Formula  Symmetry  System  Theory  Nearest-neighbor Ge-P distance (charge state +1) [Å]  Ge off-site displacement, q = +1 [Å]  Nearest-neighbor Ge-P distance (charge state 0) [Å]  Ge off-site displacement, q = 0 [Å]
InAl3P4  P-43m  Ge on In's site, an ordered alloy  HSE06  2.36  0.02  2.43  0.01